First-principles data

adsorbate-free rutile-type TiO$_{2}$(110), ordered monolayer of the phosphonic acid C12H11O3P (R-PO(OH)2 → RPO3H* + H*, R = biphenyl-4-yl, H* on a surface anion), 5.23 molecules per nm², 2 per cell by optB88-vdW on rev-vdW-DF2 geometries (remark: not checked against measurements; sensitive to the slab's thickness; not every molecule is bonded to the surface; protons moved, so the layer isn't quite the equation's product) → reaction energy per molecule (from the uncoated surface and the gas, negative if favourable) -2.75 eV